First-principles data

- alpha-polonium(111) slab, 11.4-Å-thick slab: HSE06 (remark: doubtful) near-Fermi-level density of states (DOS, window half-width ≈ 0.2 eV) 0.661 states/eV per atom
- HfTi3Mn2(101) slab in P4/mmm, no. 123, 5.7-Å-thick slab: GGA-PBEsol (remark: doubtful) average nearest-neighbour interatomic distance 2.525 Å, slab thickness between the outermost nuclei 4.498 Å, minimum interatomic distance 2.383 Å
- La3Y5S8 in R-3m, no. 166, Te on the S site (next to 2 La and 4 Y), 1 out of 16: r²SCAN near-Fermi-level density of states (DOS, window half-width ≈ 0.4 eV) 0.463 states/eV per atom
- Sc6FeZn5(001) slab in Immm, no. 71, 13.7-Å-thick slab: HSE06 near-Fermi-level density of states (DOS, window half-width ≈ 0.2 eV) 0.530 states/eV per atom
- Li4Sr3Ge2N6 in C2/m, neutral N vacancy (4-fold site), 45-atom cell: r²SCAN total spin moment m_s of the cell 1 Bohr magnetons
- Ca2LaAlN in P2/m, no. 10, Fe on the Al site, 1 out of 6: r²SCAN+rVV10 near-Fermi-level density of states (DOS, window half-width ≈ 0.4 eV) 0.644 states/eV per atom, DOS spin polarization near E_F -6.57 %, total spin moment m_s of the cell 0.476 Bohr magnetons, maximum spin magnetic moment on a single atom 2.826 Bohr magnetons
- Au2In3Sb in P-4m2, no. 115: r²SCAN lattice parameter a 4.694 Å, cell parameter along the c axis 6.665 Å
- Cu3Sn in P63/mmc, (11-20) surface, 8.2 Å film: LDA E_vac − E_F 4.53 eV